DFT results

r²SCAN predicts that a neutral Sr self-interstitial in Mg2NSr6 in #225 (36-atom cell, from the pure elements) has a ΔEf of 2.26 eV. TM predicts that a Hg substitutional on Cu in CuS3ScSn in #11 (1 in 6) (remark: doubtful: it includes the strain energy of another functional's geometry) has a substitution energy E_sub of 1.88 eV. HSE06 predicts that ordered In0.75Al0.25P0.25As0.75 in #25 has a calculated band gap Eg of 1.03 eV. HISS gives SnZr2 in #140 an electronic density of states near the Fermi level (within about 0.2 eV) of 0.271 states/eV per atom. HSE12s predicts that the (001) surface plane of Fe4Pd3Pt2 in #12 (15.3 Å film) (remark: doubtful: it includes the strain energy of another functional's geometry) has a surface energy σ of 1.37 J/m². optB86b-vdW predicts that the (101) surface plane of BaGe4Pd4 in #87 (8.3 Å film) has a work function of 3.22 eV. GW (G₀W₀@r²SCAN) gives ordered AgAlS0.5Se1.5 in #5 a calculated min. direct gap of 2.636 eV. HSEsol+SOC gives Sc4Pd4SnPb in P4/m a calculated band gap Eg of 0.00 eV. LDA gives AgSTl in #62 a calculated maximum bandgap in the neighbourhood of the Fermi energy of 0.364 eV and a calculated energy of the lowest unoccupied state relative to the highest occupied state of 0.364 eV. MS1 gives a slab cut parallel to the (0001) plane of AuCo2Sc4 (about 14 Å thick (on the ordered crystal's own axes), with Y for the outermost Sc) a work function of 2.29 eV. LDA gives AlGeMn4 in #26 an electronic density of states near the Fermi level (within about 0.4 eV) of 1.065 states/eV per atom, a spin polarization near the Fermi level of -7.24 % and a maximum spin magnetic moment on a single atom of 2.462 μB. r²SCAN gives a Cd substitutional on Nb (3-fold site) in AlC3Nb4 MAX phase (12.5% Cd) an electronic density of states near the Fermi level (within about 0.4 eV) of 0.301 states/eV per atom.